Calculations on a surface Hf atom (bonded to 6 O, and to Cl of the adsorbate; 1.1 Å below the adsorbate-free surface's top heavy atom; one of 2 alike) beside intact adsorbed AlCl3 on pristine (-111) facet of m-HfO2 (adsorbed at an areal density of 0.76/nm²) with PBEsol ΔSCF on r²SCAN+rVV10 geometries (remark: its lab check passed, but had no case like this; less sure for a transition metal in a compound) yield a XPS chemical shift of Hf 4f7/2 from the substrate component of 0.18 eV.